PBE0-D3(BJ) run on the gas-phase reaction AlMe2Cl → AlMe2 + Cl finished: Al-Cl distance to the leaving ligand in the reactant = 2.114 Å, total Wiberg-Mayer bond order to the leaving ligand = 0.94, relaxed force constant of the bond that breaks = 235 N/m, Bader charge on the leaving ligand in the reactant = -0.84 e, electronic dissociation energy to unrelaxed fragments = 513 kJ/mol
PBE0-D3(BJ) run on the gas-phase reaction AlCl(NMe2)2 → Al(NMe2)2 + Cl finished: Al-Cl distance to the leaving ligand in the reactant = 2.104 Å, total Wiberg-Mayer bond order to the leaving ligand = 0.92, relaxed force constant of the bond that breaks = 244 N/m, Bader charge on the leaving ligand in the reactant = -0.83 e, electronic dissociation energy to unrelaxed fragments = 507 kJ/mol
PBE0-D3(BJ) run on gas-phase reaction AlCl(OH)2 → Al(OH)2 + Cl finished: Al-Cl distance to the leaving ligand in the reactant = 2.081 Å, total Wiberg-Mayer bond order to the leaving ligand = 0.94, relaxed force constant of the bond that breaks = 270 N/m, Bader charge on the leaving ligand in the reactant = -0.82 e, electronic dissociation energy to unrelaxed fragments = 491 kJ/mol